orthorhombic Y3MgAu3In2 (Amm2, No. 38) was studied in r2SCAN meta-GGA, where its states at Fermi level with spin-orbit coupling equals 0.54 per eV per atom.

orthorhombic Ba2Mg3In4 (Cmce, No. 64) was studied in r2SCAN meta-GGA, where its resistivity times mean free path along worst axis equals 30.8 ×10⁻¹⁶ Ω m².

orthorhombic Ti3Sn7O20 (Cmmm, No. 65) was studied in r2SCAN meta-GGA, where its elastic constant (C11) equals 441 GPa, its elastic constant (C12) equals 12.9 GPa, its elastic constant (C13) equals 157 GPa, its elastic constant (C22) equals 436 GPa, its elastic constant (C23) equals 156 GPa and its elastic constant (C33) equals 443 GPa.

Within r2SCAN meta-GGA, CeAcPa2O8 (I-4m2) is found to have an electron density of states mass of 9.4 m_e, an effective density of conduction states at 300 K of 7.2e+20 per cm³, a distance to the next conduction band of its spin of 0.05 eV, a distance to the conduction bottom of the other spin of 0.02 eV, a hole mass of 18 m_e and a hole density of states mass of 12 m_e.

tetragonal lithium chlorite (P42/ncm, No. 138) was studied in r²SCAN+rVV10, where its hole mass (in the ab plane) equals 3.2 m_e.

Within r²SCAN shifted to the HSE06 gap, pyrochlore calcium pyroniobate is found to have a refractive index at long wavelengths of 2.16, an electronic permittivity of 4.65, a refractive index at 589 nm of 2.24, a Abbe number of 20, an onset of direct absorption at 1 per μm of 3.32 eV and a calculated onset above band gap of 0.39 eV. Experimentally, Ca2Nb2O7 (phase not stated) has a refractive index of 1.97 (single crystal, least principal value).

C5H6O6U (P21/c) was studied in HSE06 hybrid DFT, where its calculated least direct gap equals 4.66 eV, its calculated band gap with spin-orbit coupling equals 4.41 eV and its calculated least direct gap with spin-orbit coupling equals 4.41 eV.

orthorhombic Mg2Pd2Al (Immm, No. 71) was studied in r2SCAN meta-GGA, where its interband ε2 (0.5 eV) equals 99, its interband ε2 (0.75 eV) equals 30, its interband ε2 (1 eV) equals 14, its interband ε2 (1.25 eV) equals 9.6, its interband ε2 (1.5 eV) equals 8.1 and its interband ε2 (2 eV) equals 6.2.

Within r2SCAN meta-GGA, Fe3RhIr6 (P21/m) is found to have a states at Fermi level with spin-orbit coupling of 0.75 per eV per atom and a cohesive energy with spin-orbit coupling of 5.84 eV/atom.

Within r2SCAN meta-GGA, tetragonal La2MnCu3Ge4 (P-4m2, No. 115) is found to have an electrons per atom (filled shells, Cu 3d) of 9.7, a band centre from the Fermi level (filled shells, Cu 3d) of -3.44 eV, an electrons per atom (filled shells, Ge 4s) of 1.5, a band centre from the Fermi level (filled shells, Ge 4s) of -8.65 eV, an electrons per atom (filled shells, Ge 4p) of 3.1 and a band centre from the Fermi level (filled shells, Ge 4p) of -2.92 eV.

Within r2SCAN meta-GGA, La2RhAu3Zn4 (P-4m2) is found to have a colour CIELAB (L*) of 79, a colour CIELAB (a*) of 4, a colour CIELAB (b*) of -4 and a colour CIELAB (C*) of 6.

Ni(SCN)2 (C2/m) was studied in r²SCAN+rVV10, where its elastic constant (C46) equals 1.6 GPa.

Within r2SCAN meta-GGA, trigonal ScPaGeO6 (P-31c, No. 163) is found to have an energy of formation of -3.1 eV/atom.

orthorhombic GaV2S4 (Imm2, No. 44) was studied in r2SCAN meta-GGA, where its largest spin moment within a sphere equals 0.86 μB and its best other order less best altermagnet equals -1.1 meV per magnetic atom.

Within HSE06 hybrid DFT, monoclinic Tl2InTaCl8 (P2/m, No. 10) is found to have a calculated least direct gap of 1.35 eV, a calculated band gap with spin-orbit coupling of 1.32 eV and a calculated least direct gap with spin-orbit coupling of 1.32 eV.

Within r2SCAN meta-GGA, orthorhombic GdAuOSe (Cmme, No. 67) is found to have an energy above hull of 41 meV/atom, a cohesive energy of 5.28 eV/atom, a density of 9.73 g/cm³ and a formation energy with spin-orbit coupling of -2.070 eV/atom.